{"formula": "orthorhombic ZrCoAl", "sg": "#62", "xc": "r2SCAN", "worst-axis resistivity scaling figure of merit ρ0 × λ [×10⁻¹⁶ Ω m²]": 22.0}
{"formula": "rhombohedral BiCd2HfO6", "sg": "#146", "xc": "r2SCAN", "mean Bader atomic volume of bismuth [Å3]": 15.2, "mean Bader atomic volume of cadmium [Å3]": 15.0, "mean Bader atomic volume of hafnium [Å3]": 10.2, "mean Bader atomic volume of oxygen [Å3]": 13.5}
{"formula": "C8H9NO4S", "sg": "P-1", "xc": "r2SCAN+rVV10", "compression modulus [GPa]": 12}
{"formula": "Cs2LiNpBr6", "sg": "Fm-3m", "xc": "HSE06", "computed band gap [eV]": 3.69}
{"formula": "monoclinic Ca3Ce2PuN6", "sg": "#12", "xc": "r2SCAN", "effective density of states in the valence band at room temperature [cm⁻³]": 4.6e+19, "VB1–VB2 splitting in the spin channel of the VBM [eV]": 0.00, "energy offset to the valence-band maximum of the other spin channel [eV]": 0.84}
{"formula": "K3IF8", "sg": "I4/mmm", "xc": "r2SCAN", "Vzz at the I nucleus [×10²¹ V/m²]": -0.092, "EFG asymmetry parameter η at the I site": 0.00, "I NQCC (absolute value) [MHz]": 1.53, "I NQR frequency ν_NQR (highest line) [MHz]": 0.459, "Vzz at the F nucleus [×10²¹ V/m²]": 13.9, "EFG asymmetry parameter η at the F site": 0.02}
{"formula": "Pd6ZnAl", "sg": "Cmmm", "xc": "r2SCAN", "Vzz at the Zn nucleus [×10²¹ V/m²]": 3.89, "EFG asymmetry parameter η at the Zn site": 0.30, "Zn NQCC (absolute value) [MHz]": 11.5, "Zn NQR frequency ν_NQR (highest line) [MHz]": 3.38, "Vzz at the Al nucleus [×10²¹ V/m²]": 2.18, "EFG asymmetry parameter η at the Al site": 0.21}
{"formula": "orthorhombic SrPd6Ag6", "sg": "#71", "xc": "r2SCAN", "shortest Pd–Pd distance [Å]": 2.67, "distance between the nearest palladium and silver atoms [Å]": 2.71, "shortest Ag–Ag distance [Å]": 2.73, "distance between the nearest strontium and silver atoms [Å]": 3.26}
{"formula": "Cs2RbVF6", "sg": "R-3m", "xc": "r2SCAN+U", "valence band edge splitting ΔEv between spin channels [eV]": 3.58, "opposite-spin conduction band edge above the CBM [eV]": 1.22}
{"formula": "tetragonal Ca5PtAg4", "sg": "#123", "xc": "r2SCAN", "platinum 5d occupation number per atom": 9.5, "Pt 5d-band center vs. EF (occupied states) [eV]": -2.85, "silver 4d occupation number per atom": 9.9, "Ag 4d-band center vs. EF (occupied states) [eV]": -5.09}
{"formula": "Y6Ag5Sb", "sg": "Immm", "case": "121Sb Mössbauer spectrum", "xc": "r2SCAN", "Sb Mössbauer isomer shift with respect to InSb [mm/s]": 1.29, "quadrupole coupling eQV_zz at the Sb site [mm/s]": 1.43, "Vzz at the Sb nucleus [×10²¹ V/m²]": -3.25, "EFG asymmetry parameter η at the Sb site": 0.62}
{"formula": "PuBr3", "sg": "C2/m", "xc": "r2SCAN+rVV10", "unsigned on-site spin magnetic moment (Pu, w/ SOC) [μ_B]": 4.64, "net spin magnetisation including spin-orbit coupling [μB per formula unit]": 4.85}
{"formula": "triclinic LiCmW2O8", "sg": "#2", "xc": "r2SCAN", "formation enthalpy [eV per atom]": -2.68}
{"formula": "Sn3Se4", "sg": "C2/m", "xc": "r2SCAN+rVV10", "unscreened Drude plasma energy [eV]": 2.91, "minimum principal-axis bare plasma energy ħω_p,min [eV]": 2.52, "lowest plasmon energy [eV]": 15.88, "solar absorptance at zero transmittance [%]": 60, "visible transmittance T_vis at a film thickness of 10 nm [%]": 36, "width of the energy range where the principal components of Re ε differ in sign [eV]": 0.00}
{"formula": "monoclinic Ba5PdAg2", "sg": "#15", "xc": "r2SCAN", "distance between the nearest barium and palladium atoms [Å]": 3.12, "distance between the nearest barium and silver atoms [Å]": 3.40}
{"formula": "TaNb2As", "sg": "I-4", "xc": "r2SCAN", "volume [Å³/atom]": 17.3}